Simulation summary

## CrF6KTl2 (space group Fm-3m, no. 225)
r²SCAN+U results
electron DOS effective mass: 0.76 mₑ
effective density of states in the conduction band at 300 K: 1.7e+19 cm⁻³
separation between the lowest conduction band and the next one of the same spin: 0.88 eV
energy separation to the opposite-spin conduction band minimum: 0.15 eV
mh: 12 mₑ
valence-band density-of-states effective mass: 22 mₑ

## Ba2F9Mg2Rb (space group R3m, no. 160)
DFT-r2SCAN results
electron DOS effective mass: 0.49 mₑ
effective density of states in the conduction band at 300 K: 8.6e+18 cm⁻³
energy of the next conduction band above the lowest one: 0.41 eV
mh: 8.7 mₑ
valence-band density-of-states effective mass: 19 mₑ
effective density of states in the valence band at 300 K: 2.1e+21 cm⁻³

## C20H26N10O14 (space group P-1, no. 2)
r²SCAN+rVV10 results
electron DOS effective mass: 11 mₑ
effective density of states in the conduction band at 300 K: 9.7e+20 cm⁻³
energy of the next conduction band above the lowest one: 0.01 eV
mh: 4.7 mₑ
valence-band density-of-states effective mass: 5.7 mₑ
effective density of states in the valence band at 300 K: 3.4e+20 cm⁻³

## Cu2I6Tc (space group R-3, no. 148)
r²SCAN+rVV10 results
electron DOS effective mass: 2.2 mₑ
effective density of states in the conduction band at 300 K: 8.5e+19 cm⁻³
separation between the lowest conduction band and the next one of the same spin: 0.04 eV
mh: 0.88 mₑ
valence-band density-of-states effective mass: 1.9 mₑ
effective density of states in the valence band at 300 K: 6.8e+19 cm⁻³

## F4NaTb (space group I41/amd, no. 141)
DFT-r2SCAN results
electron DOS effective mass: 0.55 mₑ
effective density of states in the conduction band at 300 K: 1e+19 cm⁻³
energy of the next conduction band above the lowest one: 0.38 eV
mh: 3.1 mₑ
valence-band density-of-states effective mass: 3.1 mₑ
effective density of states in the valence band at 300 K: 1.4e+20 cm⁻³

## TaMnCoGa (space group F-43m)
DFT-r2SCAN results
electron DOS effective mass: 3.4 mₑ
effective density of states in the conduction band at 300 K: 1.6e+20 cm⁻³
energy of the next conduction band above the lowest one: 0.17 eV
mh: 0.57 mₑ
valence-band density-of-states effective mass: 1.1 mₑ
effective density of states in the valence band at 300 K: 2.8e+19 cm⁻³

## C20H28N2O4 (space group P-1, no. 2)
r²SCAN+rVV10 results
electron DOS effective mass: 2.5 mₑ
effective density of states in the conduction band at 300 K: 1e+20 cm⁻³
energy of the next conduction band above the lowest one: 0.10 eV
mh: 3.7 mₑ
valence-band density-of-states effective mass: 3.3 mₑ
effective density of states in the valence band at 300 K: 1.5e+20 cm⁻³

## NaLuS2 (sodium lutetium sulfide) (space group R-3m, no. 166)
DFT-r2SCAN results
electron DOS effective mass: 1.4 mₑ
effective density of states in the conduction band at 300 K: 4.1e+19 cm⁻³
energy of the next conduction band above the lowest one: 2.74 eV
mh: 0.84 mₑ
valence-band density-of-states effective mass: 1.8 mₑ
effective density of states in the valence band at 300 K: 5.8e+19 cm⁻³

## C4H12AgNSe5 (space group Cc, no. 9)
r²SCAN+rVV10 results
electron DOS effective mass: 2.4 mₑ
effective density of states in the conduction band at 300 K: 9.5e+19 cm⁻³
energy of the next conduction band above the lowest one: 0.08 eV
mh: 3.0 mₑ
valence-band density-of-states effective mass: 5.8 mₑ
effective density of states in the valence band at 300 K: 3.5e+20 cm⁻³

## Cl3Cs6F2H (space group C2/m, no. 12)
r²SCAN+rVV10 results
electron DOS effective mass: 1.6 mₑ
effective density of states in the conduction band at 300 K: 5e+19 cm⁻³
energy of the next conduction band above the lowest one: 0.27 eV
mh: 15 mₑ
valence-band density-of-states effective mass: 15 mₑ
effective density of states in the valence band at 300 K: 1.5e+21 cm⁻³

## Na3Mg2SbSe6 (space group C2/m)
DFT-r2SCAN results
electron DOS effective mass: 1.4 mₑ
effective density of states in the conduction band at 300 K: 4.3e+19 cm⁻³
energy of the next conduction band above the lowest one: 2.73 eV
mh: 0.84 mₑ
valence-band density-of-states effective mass: 4.5 mₑ
effective density of states in the valence band at 300 K: 2.4e+20 cm⁻³

## F2O6P2Te (space group P-3, no. 147)
r²SCAN+rVV10 results
electron DOS effective mass: 2.7 mₑ
effective density of states in the conduction band at 300 K: 1.1e+20 cm⁻³
energy of the next conduction band above the lowest one: 0.16 eV
mh: 3.5 mₑ
valence-band density-of-states effective mass: 3.7 mₑ
effective density of states in the valence band at 300 K: 1.8e+20 cm⁻³

## CrCsO6U (space group P21/c, no. 14)
r²SCAN+U results
electron DOS effective mass: 17 mₑ
effective density of states in the conduction band at 300 K: 1.8e+21 cm⁻³
separation between the lowest conduction band and the next one of the same spin: 0.03 eV
mh: 33 mₑ
valence-band density-of-states effective mass: 15 mₑ
effective density of states in the valence band at 300 K: 1.5e+21 cm⁻³

## BiCs3Sm2Te6 (space group C2/m, no. 12)
r²SCAN+rVV10 results
electron DOS effective mass: 1.3 mₑ
effective density of states in the conduction band at 300 K: 3.9e+19 cm⁻³
energy of the next conduction band above the lowest one: 0.20 eV
mh: 1.7 mₑ
valence-band density-of-states effective mass: 3.7 mₑ
effective density of states in the valence band at 300 K: 1.8e+20 cm⁻³

## Bi2MnO6Sn (space group R3, no. 146)
r²SCAN+U results
electron DOS effective mass: 1.1 mₑ
effective density of states in the conduction band at 300 K: 2.8e+19 cm⁻³
separation between the lowest conduction band and the next one of the same spin: 0.08 eV
mh: 2.7 mₑ
valence-band density-of-states effective mass: 4.2 mₑ
effective density of states in the valence band at 300 K: 2.2e+20 cm⁻³

## Bi2O6PtZn (space group P21/c, no. 14)
DFT-r2SCAN results
electron DOS effective mass: 1.6 mₑ
effective density of states in the conduction band at 300 K: 5.1e+19 cm⁻³
energy of the next conduction band above the lowest one: 0.00 eV
mh: 2.3 mₑ
valence-band density-of-states effective mass: 5.6 mₑ
effective density of states in the valence band at 300 K: 3.3e+20 cm⁻³

## K2O6Sr2U (space group C2/m, no. 12)
DFT-r2SCAN results
electron DOS effective mass: 41 mₑ
effective density of states in the conduction band at 300 K: 6.6e+21 cm⁻³
energy of the next conduction band above the lowest one: 0.71 eV
mh: 11 mₑ
valence-band density-of-states effective mass: 13 mₑ
effective density of states in the valence band at 300 K: 1.2e+21 cm⁻³

## LuNa3O7Si2 (space group P63/m, no. 176)
DFT-r2SCAN results
electron DOS effective mass: 0.51 mₑ
effective density of states in the conduction band at 300 K: 9.1e+18 cm⁻³
energy of the next conduction band above the lowest one: 0.66 eV
mh: 21 mₑ
valence-band density-of-states effective mass: 18 mₑ
effective density of states in the valence band at 300 K: 1.9e+21 cm⁻³

## Ga2O5Ti (space group C2/c, no. 15)
DFT-r2SCAN results
electron DOS effective mass: 3.6 mₑ
effective density of states in the conduction band at 300 K: 1.7e+20 cm⁻³
energy of the next conduction band above the lowest one: 0.51 eV
mh: 2.1 mₑ
valence-band density-of-states effective mass: 5.0 mₑ
effective density of states in the valence band at 300 K: 2.8e+20 cm⁻³

## HfMgN4Sc2 (space group P2/m, no. 10)
DFT-r2SCAN results
electron DOS effective mass: 0.42 mₑ
effective density of states in the conduction band at 300 K: 6.8e+18 cm⁻³
energy of the next conduction band above the lowest one: 2.89 eV
mh: 0.62 mₑ
valence-band density-of-states effective mass: 0.83 mₑ
effective density of states in the valence band at 300 K: 1.9e+19 cm⁻³

## CaF6LiTl (space group P42nm, no. 102)
DFT-r2SCAN results
electron DOS effective mass: 0.87 mₑ
effective density of states in the conduction band at 300 K: 2e+19 cm⁻³
energy of the next conduction band above the lowest one: 0.52 eV
mh: 4.1 mₑ
valence-band density-of-states effective mass: 18 mₑ
effective density of states in the valence band at 300 K: 1.8e+21 cm⁻³

## Y2SCl4 (space group C2/c)
DFT-r2SCAN results
electron DOS effective mass: 3.3 mₑ
effective density of states in the conduction band at 300 K: 1.5e+20 cm⁻³
energy of the next conduction band above the lowest one: 0.00 eV
mh: 2.2 mₑ
valence-band density-of-states effective mass: 6.7 mₑ
effective density of states in the valence band at 300 K: 4.4e+20 cm⁻³

## Bi2Se5Sn2 (space group P-3m1, no. 164)
r²SCAN+rVV10 results
electron DOS effective mass: 0.25 mₑ
effective density of states in the conduction band at 300 K: 3.1e+18 cm⁻³
energy of the next conduction band above the lowest one: 0.74 eV
mh: 0.38 mₑ
valence-band density-of-states effective mass: 1.6 mₑ
effective density of states in the valence band at 300 K: 5.1e+19 cm⁻³

## C10H16N6O6 (space group P21/c, no. 14)
r²SCAN+rVV10 results
electron DOS effective mass: 14 mₑ
effective density of states in the conduction band at 300 K: 1.4e+21 cm⁻³
energy of the next conduction band above the lowest one: 0.00 eV
valence-band density-of-states effective mass: 31 mₑ
effective density of states in the valence band at 300 K: 4.3e+21 cm⁻³
E(VB) − E(VB−1): 0.00 eV

## C10H13BrO4S (space group P-1, no. 2)
r²SCAN+rVV10 results
electron DOS effective mass: 14 mₑ
effective density of states in the conduction band at 300 K: 1.3e+21 cm⁻³
energy of the next conduction band above the lowest one: 0.00 eV
mh: 11 mₑ
valence-band density-of-states effective mass: 11 mₑ
effective density of states in the valence band at 300 K: 9.3e+20 cm⁻³

## Bi3I3O4Sr (space group I4mm, no. 107)
r²SCAN+rVV10 results
electron DOS effective mass: 0.47 mₑ
effective density of states in the conduction band at 300 K: 8e+18 cm⁻³
energy of the next conduction band above the lowest one: 0.70 eV
mh: 1.0 mₑ
valence-band density-of-states effective mass: 4.7 mₑ
effective density of states in the valence band at 300 K: 2.5e+20 cm⁻³

## MnSnSr (space group P4/nmm, no. 129)
DFT-r2SCAN results
electron DOS effective mass: 0.42 mₑ
effective density of states in the conduction band at 300 K: 6.9e+18 cm⁻³
separation between the lowest conduction band and the next one of the same spin: 0.00 eV
mh: 0.34 mₑ
valence-band density-of-states effective mass: 1.2 mₑ
effective density of states in the valence band at 300 K: 3.3e+19 cm⁻³

## Al2CrGaS6 (space group C2/c, no. 15)
DFT-r2SCAN results
electron DOS effective mass: 2.4 mₑ
effective density of states in the conduction band at 300 K: 9.5e+19 cm⁻³
separation between the lowest conduction band and the next one of the same spin: 0.08 eV
energy separation to the opposite-spin conduction band minimum: 0.03 eV
mh: 1.6 mₑ
valence-band density-of-states effective mass: 1.7 mₑ

## MoTe4V (space group P-6m2, no. 187)
r²SCAN+rVV10 results
electron DOS effective mass: 1.9 mₑ
effective density of states in the conduction band at 300 K: 6.7e+19 cm⁻³
separation between the lowest conduction band and the next one of the same spin: 0.69 eV
energy separation to the opposite-spin conduction band minimum: 0.10 eV
mh: 1.6 mₑ
valence-band density-of-states effective mass: 1.4 mₑ

## K3Nd3S8U (space group R-3m, no. 166)
r²SCAN+rVV10 results
electron DOS effective mass: 14 mₑ
effective density of states in the conduction band at 300 K: 1.3e+21 cm⁻³
separation between the lowest conduction band and the next one of the same spin: 0.14 eV
mh: 4.9 mₑ
valence-band density-of-states effective mass: 5.6 mₑ
effective density of states in the valence band at 300 K: 3.4e+20 cm⁻³

## F6FeFr (space group R-3m, no. 166)
r²SCAN+U results
electron DOS effective mass: 24 mₑ
effective density of states in the conduction band at 300 K: 3e+21 cm⁻³
separation between the lowest conduction band and the next one of the same spin: 0.00 eV
mh: 24 mₑ
valence-band density-of-states effective mass: 15 mₑ
effective density of states in the valence band at 300 K: 1.5e+21 cm⁻³

## ClSe2Tl5 (space group P4/ncc, no. 130)
r²SCAN+rVV10 results
electron DOS effective mass: 0.43 mₑ
effective density of states in the conduction band at 300 K: 7e+18 cm⁻³
energy of the next conduction band above the lowest one: 0.12 eV
mh: 0.25 mₑ
valence-band density-of-states effective mass: 0.26 mₑ
effective density of states in the valence band at 300 K: 3.4e+18 cm⁻³